Simulation summary

## Ca3MnN3 (Cmcm), C_N (5-fold site), 1 in 12
SevenNet-l3i5 (machine-learned potential) results
substitutional energy: 2.04 eV

## YbNiC2 (Amm2), neutral v_Yb, 32-atom cell, from the pure elements
GAM results
remark: doubtful: it includes the strain energy of another functional's geometry
defect formation enthalpy ΔH_f: 3.28 eV

## Nb5Pt4Cu (P4/mmm), (110) surface, 3.9 Å film
HSE06 results
remark: doubtful
DOS near E_F (about ±0.2 eV): 0.842 states/eV per atom

## ScAsS(100) slab (P4/nmm), 7.3 Å film
HISS results
calculated energy gap: 1.38 eV

## MoPt6Ni5 (Immm)
EAM (force field) results
bulk modulus: 209 GPa

## Hf5Ru4Co (P4/mmm), (101) surface, 12.5 Å film
PET-OMat-S (machine-learned potential) results
surface formation energy: 2.44 J/m^2

## YI3, neutral v_I (2-fold site) in a sheet, 32-atom cell
PBEsol results
distance between the outermost atomic planes: 4.673 Å
average outward displacement of the defect's nearest neighbors: 0.052 Å
largest host-atom relaxation distance: 0.123 Å

## MgFe3C (Pm-3m)
r2SCAN results
remark: doubtful
isotropic shear modulus μ (Hill approximation): 38.45 GPa
Young's modulus (Voigt–Reuss–Hill average): 105.9 GPa
elastic stiffness constant C11: 235.7 GPa
elastic stiffness constant C12: 96.57 GPa
elastic stiffness constant C44: 25.27 GPa
polycrystalline Poisson's ratio ν (Hill average): 0.377

## CoPd8 (I4/mmm)
r2SCAN results
DOS near E_F (about ±0.4 eV): 0.995 states/eV per atom
spin polarisation near the Fermi level: -35.25 %
largest local magnetic moment (spin contribution): 2.322 Bohr magnetons

## In2Ga3P3Sb2 (Cm), neutral P_Sb (next to 3 Ga and 1 In), 30-atom cell
r2SCAN results
average outward displacement of the defect's nearest neighbors: -0.202 Å
largest host-atom relaxation distance: 0.273 Å

## TaV2Si6(001) slab (C222), 19.2 Å film
r2SCAN results
electron work function: 4.31 eV

## MgCdZn3Te5(010) slab (Cm), 4.4 Å film
HSE06 results
mean nearest-neighbour (NN) spacing: 2.616 Å
slab thickness d between the centres of the outermost atoms: 2.993 Å
separation of the closest pair of atoms: 2.573 Å

## InAl2N3 (Imm2), neutral H interstitial, 54-atom cell, from the pure elements
HSE06 results
remark: doubtful: it includes the strain energy of another functional's geometry
defect formation enthalpy ΔH_f: 2.15 eV

## Ca2AuBi (Fm-3m), (110) surface, 5.3 Å film
vdW-DF2 results
electron affinity (EA): 3.60 eV

## Ni2ZrSnO6 (R3)
GAM results
remark: not the ground state
largest local magnetic moment (spin contribution): 1.527 Bohr magnetons

## CoAl (P3m1)
HSE03 results
calculated energy gap: 0.00 eV
observed: CoAl (Pm-3m): band gap = 0 eV (metallic, no gap)

## KV2Br6 (P-31m)
LDA results
total magnetic moment per atom: 0.56 Bohr magnetons per atom

## MoBr3 (Pmmn), neutral v_Mo, 32-atom cell
rVV10 results
total magnetization of the cell: 0.000 Bohr magnetons
largest local magnetic moment (spin contribution): 1.835 Bohr magnetons

## Pt2NiAl3 (P4/mmm)
SevenNet-0 (machine-learned potential) results
remark: doubtful: it relaxed to a cell whose proportions differ from the given one's by over 8%
elastic stiffness constant C11: 153.2 GPa
elastic stiffness constant C12: 166.2 GPa
elastic stiffness constant C13: 153.7 GPa
elastic stiffness constant C33: 198.4 GPa
elastic stiffness constant C44: -56.97 GPa

## YbPt2B (P6222), (11-20) surface, 3.6 Å film
r²SCAN+SOC results
remark: doubtful
DOS near E_F (about ±0.2 eV): 3.349 states/eV per atom

## Sc5Ru4Rh (P4/mmm)
r2SCAN results
lattice parameter along the a axis: 3.197 Å
c-axis length: 15.97 Å

## Sc2Co6B (Fm-3m), neutral v_Co, 36-atom cell
PBEsol results
largest host-atom relaxation distance: 0.248 Å

## CoNi2Si6(100) slab (C2/m), 7.6 Å film
r²SCAN+rVV10 results
remark: doubtful: it includes the strain energy of another functional's geometry
surface formation energy: 1.79 J/m^2

## RuAsO4 (I41md), H_O (next to 2 As and 1 Ru), 1 in 16
HSE06 results
DOS near E_F (about ±0.4 eV): 0.172 states/eV per atom

## Ag4Co3IrTe8 (R-3m)
MACE-MPA-0 (machine-learned potential) results
ΔE_f: -0.09 eV/atom

## NiCuF6 (R-3)
vdW-DF-cx results
remark: doubtful: it includes the strain energy of another functional's geometry
ΔE_f: -1.48 eV/atom

## Ni3Cu(110) slab (P4/mmm), 8.7 Å film
PBEsol results
calculated energy gap: 0.00 eV

## Mg2Cd3Se2Te3 (Cm), Bi_Te (site 2 of 3), 1 in 9
PBEsol results
remark: doubtful
substitutional energy: 1.98 eV

## Ca2LaAgF8 (I4/mmm), neutral v_Ca, 24-atom cell
r2SCAN results
total magnetization of the cell: 2 Bohr magnetons
largest local magnetic moment (spin contribution): 0.608 Bohr magnetons

## beta-Y2Si2O7 (C2/m), Au_Si, 1 in 6
r2SCAN results
substitutional energy: 12.12 eV

## Bi2InSbTe6 (Imm2)
HSE06 results
remark: doubtful: it includes the strain energy of another functional's geometry
ΔE_f: -0.05 eV/atom

## Ag2SnTe3(100) slab (Cmc21), 13.5 Å film
PET-OMat-S (machine-learned potential) results
surface formation energy: 0.12 J/m^2